| Crystal | Space group | System | Method | Remark | Result |
|---|---|---|---|---|---|
| HfFeMnGe$_{2}$ | I$\bar{4}$m2 | - | DFT (LDA) | - | orbital magnetic moment of the most magnetic element 0.030 μ_B; Poisson's ratio ν$_{H}$ in the Hill approximation 0.348; polycrystalline longitudinal sound velocity 5.113 km/s; polycrystalline transverse sound velocity 2.467 km/s; Debye temperature from elastic wave velocities 341.5 K |
| PtCoMnV | Pmmm | - | DFT-PBEsol | doubtful | orbital magnetic moment of the most magnetic element 0.024 μ_B |
| AlNiAuMn | Pmmm | fixed MnRhNiAl cell | DFT-PBEsol | - | orbital magnetic moment of the most magnetic element 0.009 μ_B |
| CoMn$_{2}$Cr | Fm$\bar{3}$m | under biaxial strain of +2.4% in the (110) plane, other dimensions fixed | DFT-PBEsol | doubtful | orbital magnetic moment of the most magnetic element 0.013 μ_B; E$_{strained}$ − E$_{unstrained}$ 16.67 meV per atom; mean biaxial stress (tension positive) 9.661 GPa |
| Mn4SnC2As | P-6m2 | - | DFT (LDA) | not the ground state | orbital magnetic moment of the most magnetic element 0.005 μ_B; Poisson's ratio ν$_{H}$ in the Hill approximation 0.304; polycrystalline longitudinal sound velocity 5.845 km/s; polycrystalline transverse sound velocity 3.099 km/s; Debye temperature from elastic wave velocities 462.3 K |
| MnFeRhGe | F-43m | -1.6% biaxial strain in the (111) plane | DFT (LDA) | - | orbital magnetic moment of the most magnetic element 0.037 μ_B |
| LiNi$_{3}$ | Pmm2 | - | DFT-r2SCAN | - | orbital magnetic moment of the most magnetic element 0.044 μ_B; Poisson's ratio ν$_{H}$ in the Hill approximation 0.312; polycrystalline longitudinal sound velocity 5.617 km/s; polycrystalline transverse sound velocity 2.934 km/s; Debye temperature from elastic wave velocities 445.0 K |
| Co$_{2}$CrGe Heusler alloy | - | under biaxial strain of -4.5% in the (110) plane, other dimensions fixed | DFT-PBEsol | - | orbital magnetic moment of the most magnetic element -0.006 μ_B; mean biaxial stress (tension positive) -32.23 GPa |
| TiMnRh2 | P4/mmm | on the lattice of ScMnRh2 | DFT-PBEsol | - | orbital magnetic moment of the most magnetic element 0.017 μ_B |
| SnAu$_{2}$Mn | Fm$\bar{3}$m | - | DFT-PBEsol | - | orbital magnetic moment of the most magnetic element -0.006 μ_B |
| Pd$_{6}$CoFe | P4/mmm | - | rVV10 | - | orbital magnetic moment of the most magnetic element 0.084 μ_B; Poisson's ratio ν$_{H}$ in the Hill approximation 0.331; polycrystalline longitudinal sound velocity 4.854 km/s; polycrystalline transverse sound velocity 2.439 km/s; Debye temperature from elastic wave velocities 330.8 K |
| Ni$_{7}$Fe | P$\bar{6}$m2 | - | DFT (LDA) | - | orbital magnetic moment of the most magnetic element 0.055 μ_B; Poisson's ratio ν$_{H}$ in the Hill approximation 0.327; polycrystalline longitudinal sound velocity 6.319 km/s; polycrystalline transverse sound velocity 3.207 km/s; Debye temperature from elastic wave velocities 494.3 K |
| CoNi2Li | P4/mmm | - | WC | - | orbital magnetic moment of the most magnetic element 0.088 μ_B |
| Pt$_{2}$MnSc | P4/mmm | -1.2% biaxial strain parallel to (001) | WC | - | orbital magnetic moment of the most magnetic element 0.051 μ_B; mean biaxial stress (tension positive) -3.107 GPa |
| MnLaSiN | P4/nmm | uniaxially strained by -3.6% along [001], zero transverse strain | DFT-r2SCAN | doubtful | orbital magnetic moment of the most magnetic element 0.018 μ_B; E$_{strained}$ − E$_{unstrained}$ 17.20 meV per atom; uniaxial stress (tension positive) -10.15 GPa |
| PdPtCo$_{2}$ | Pmmm | fixed Co$_{2}$PtCu cell | DFT-PBEsol | - | orbital magnetic moment of the most magnetic element 0.064 μ_B |
| Al$_{2}$Co$_{3}$Ti | P4/mmm | - | DFT-PBEsol | - | orbital magnetic moment of the most magnetic element 0.007 μ_B; Poisson's ratio ν$_{H}$ in the Hill approximation 0.301; polycrystalline longitudinal sound velocity 6.873 km/s; polycrystalline transverse sound velocity 3.670 km/s; Debye temperature from elastic wave velocities 536.7 K |
| CuPt$_{4}$CoRu$_{2}$ | P4/mmm | under biaxial strain of -1.5% in the (001) plane, other dimensions fixed | DFT-r2SCAN | doubtful | orbital magnetic moment of the most magnetic element 0.073 μ_B; E$_{strained}$ − E$_{unstrained}$ 10.07 meV per atom; mean biaxial stress (tension positive) -7.831 GPa |
| CoMn$_{2}$Ge | P4/mmm | - | optPBE-vdW | - | orbital magnetic moment of the most magnetic element 0.021 μ_B |
| FePt2Rh | I-4m2 | - | DFT (LDA) | - | orbital magnetic moment of the most magnetic element 0.065 μ_B |
| Pd$_{3}$Co | I4/mmm | - | DFT-PBEsol | - | orbital magnetic moment of the most magnetic element 0.121 μ_B |
| GaNiRhMn | Pmmm | - | DFT-r2SCAN | - | orbital magnetic moment of the most magnetic element 0.008 μ_B; Poisson's ratio ν$_{H}$ in the Hill approximation 0.345; polycrystalline longitudinal sound velocity 5.329 km/s; polycrystalline transverse sound velocity 2.594 km/s; Debye temperature from elastic wave velocities 368.8 K |
| L12 Pt$_{3}$Fe | Pm$\bar{3}$m | -0.8% biaxial strain parallel to (001) | DFT (LDA) | not the ground state | orbital magnetic moment of the most magnetic element 0.113 μ_B; E$_{strained}$ − E$_{unstrained}$ 2.018 meV per atom; mean biaxial stress (tension positive) -2.873 GPa |
| D03 Mn$_{3}$Si | - | +1% biaxial strain parallel to (001) | DFT-PBEsol | doubtful | orbital magnetic moment of the most magnetic element 0.012 μ_B; E$_{strained}$ − E$_{unstrained}$ 1.840 meV per atom; mean biaxial stress (tension positive) 2.905 GPa |
| Ni$_{3}$Pt$_{4}$Cr | I4/mmm | uniaxially strained by -3.6% along [001], zero transverse strain | DFT-r2SCAN | doubtful | orbital magnetic moment of the most magnetic element 0.021 μ_B; E$_{strained}$ − E$_{unstrained}$ 17.89 meV per atom; uniaxial stress (tension positive) -12.01 GPa |
| Mn2FeSi | P4/mmm | - | DFT (LDA) | - | orbital magnetic moment of the most magnetic element 0.037 μ_B |
| murdochite-type MnMg$_{6}$O$_{8}$ | - | - | DFT-PBEsol | doubtful: the differences between the cells may be largely numerical noise or rounding | orbital magnetic moment of the most magnetic element -0.017 μ_B |
| MnLaNP | P4/nmm | - | DFT-PBEsol | - | orbital magnetic moment of the most magnetic element 0.012 μ_B; Poisson's ratio ν$_{H}$ in the Hill approximation 0.284; polycrystalline longitudinal sound velocity 6.436 km/s; polycrystalline transverse sound velocity 3.535 km/s; Debye temperature from elastic wave velocities 481.2 K |
| bcc Fe | - | +2% biaxial strain parallel to (110) | DFT-PBEsol | - | orbital magnetic moment of the most magnetic element 0.047 μ_B; mean biaxial stress (tension positive) 6.778 GPa |
| Cu$_{2}$PtMn | P4/mmm | pressurized to 2.5 GPa | DFT-PBEsol | - | orbital magnetic moment of the most magnetic element 0.010 μ_B |
| Co$_{3}$MnHf$_{2}$ | R$\bar{3}$m | -1% biaxial strain parallel to (0001) | DFT-r2SCAN | doubtful | orbital magnetic moment of the most magnetic element 0.004 μ_B; E$_{strained}$ − E$_{unstrained}$ 3.059 meV per atom; mean biaxial stress (tension positive) -3.543 GPa |
| In$_{2}$GaFe$_{3}$ | P4/mmm | - | DFT (LDA) | doubtful: it relaxed to a cell whose proportions differ from the given one's by over 8% | orbital magnetic moment of the most magnetic element 0.054 μ_B; Poisson's ratio ν$_{H}$ in the Hill approximation 0.319 |